Calculated properties

Calculations on Li2ZnSiSe2S2 (Pmn2_1, no. 31) with r2SCAN yield a computed electronic band gap of 3.1 eV.